formula  space group  case  theory  electron affinity χ [eV]
YInO3  Pnma  (001) surface, 5.5 Å film  HISS  3.22